When the tetragonal Hf$_{2}$NbAg(110) surface (P4/mmm, no. 123) (d$_{slab}$ = 4.8 Å) is calculated with r²SCAN, the surface energy γ is 1.86 J/m^2. When the monoclinic Zr$_{2}$NiS$_{4}$(010) surface (Cm, no. 8) (d$_{slab}$ = 3.6 Å) is calculated with r²SCAN, the surface energy γ is 0.72 J/m^2. When the (100) surface of TiNb5 (Cmmm) (6.9 Å film) is calculated with GGA-PBEsol, the surface energy γ is 2.23 J/m^2. When the (110) surface of CaInClBr2 (Cmcm) (12.2 Å film) is calculated with SOGGA (remark: doubtful: it includes the strain energy of another functional's geometry), the surface energy γ is 0.25 J/m^2. We ran r²SCAN on the (100) surface of In3PAs2 (I-4m2) (8.5 Å film) and found that its surface energy γ is 0.61 J/m^2. We ran EAM (force field) on the orthorhombic Zr$_{2}$Pd$_{2}$Au(001) surface (Cmcm, no. 63) (d$_{slab}$ = 7.3 Å) and found that its surface energy γ is 1.41 J/m^2. When the (11-20) surface of Ni2CuAl4 (R3m) (4.1 Å film) is calculated with r²SCAN, the surface energy γ is 1.53 J/m^2. When the Ni3Sn-type La$_{3}$Al(0001) surface (d$_{slab}$ = 10.7 Å) is calculated with SevenNet-0 (machine-learned potential), the surface energy γ is 0.48 J/m^2. We ran TM on the trigonal RhPd(10$\bar{1}$0) surface (P$\bar{3}$m1, no. 164) (d$_{slab}$ = 9.4 Å) (remark: doubtful: it includes the strain energy of another functional's geometry) and found that its surface energy γ is 2.22 J/m^2. We ran AM05 on the rhombohedral ordered Ga$_{0.8}$Al$_{0.2}$P(11$\bar{2}$0) surface (R3m, no. 160) (d$_{slab}$ = 3.8 Å) (remark: doubtful: it includes the strain energy of another functional's geometry) and found that its surface energy γ is 0.67 J/m^2. When the (100) surface of Zr2Ta3Ge4 (P21/c) (13.0 Å film) is calculated with MACE-MPA-0 (machine-learned potential), the surface energy γ is 1.67 J/m^2. When the trigonal Rh$_{7}$Pt$_{2}$(10$\bar{1}$0) surface (P$\bar{3}$1m, no. 162) (d$_{slab}$ = 8.1 Å) is calculated with mBEEF (remark: doubtful: it includes the strain energy of another functional's geometry), the surface energy γ is 2.33 J/m^2. When the tetragonal CaRhPtGa$_{2}$(100) surface (P4/nmm, no. 129) (d$_{slab}$ = 4.2 Å) is calculated with GGA-PBEsol, the surface energy γ is 1.31 J/m^2. When the monoclinic Fe$_{2}$Ni$_{5}$(100) surface (C2/m, no. 12) (d$_{slab}$ = 10.0 Å) is calculated with MACE-MPA-0 (machine-learned potential), the surface energy γ is 2.41 J/m^2. When the rhombohedral Sr$_{5}$Mg(10$\bar{1}$0) surface (R32, no. 155) (d$_{slab}$ = 6.0 Å) is calculated with r²SCAN (remark: doubtful: it includes the strain energy of another functional's geometry), the surface energy γ is 0.34 J/m^2. We ran HSE on the (100) surface of Fe2PdAl2B2 (Cmmm) (7.2 Å film) (remark: doubtful: it includes the strain energy of another functional's geometry) and found that its surface energy γ is 2.40 J/m^2. When the monoclinic Cs$_{2}$SrPb$_{2}$Se$_{4}$(100) surface (C2/m, no. 12) (d$_{slab}$ = 8.3 Å) is calculated with MACE-MPA-0 (machine-learned potential), the surface energy γ is 0.14 J/m^2. When BiK2Rb(11-20) (P-6m2) (9.3 Å thin film) is calculated with r²SCAN, the surface energy γ is 0.28 J/m^2. We ran PET-OMat-S (machine-learned potential) on the rhombohedral InSbTe$_{2}$(11$\bar{2}$0) surface (R3m, no. 160) (d$_{slab}$ = 8.6 Å) and found that its surface energy γ is 0.18 J/m^2. When the monoclinic LaYS$_{3}$(110) surface (P2$_{1}$/m, no. 11) (d$_{slab}$ = 10.6 Å) is calculated with PET-OMAD-S (machine-learned potential), the surface energy γ is 0.55 J/m^2. When the tetragonal IrAu$_{2}$Zn$_{5}$(100) surface (I4/mmm, no. 139) (d$_{slab}$ = 10.0 Å) is calculated with LDA (remark: doubtful: it includes the strain energy of another functional's geometry), the surface energy γ is 2.00 J/m^2. When the tetragonal MgHf$_{2}$Ni$_{2}$(100) surface (P4/mbm, no. 127) (d$_{slab}$ = 10.8 Å) is calculated with r²SCAN, the surface energy γ is 2.08 J/m^2. When the (100) surface of BeCd3Te4 (I-42m) (15.7 Å film) is calculated with vdW-DF3-opt2 (remark: doubtful: it includes the strain energy of another functional's geometry), the surface energy γ is 0.77 J/m^2. When the tetragonal Ti$_{2}$VGe$_{2}$(100) surface (P4/mbm, no. 127) (d$_{slab}$ = 13.1 Å) is calculated with r2SCAN+D3(BJ)-ATM (remark: doubtful: it includes the strain energy of another functional's geometry), the surface energy γ is 2.45 J/m^2.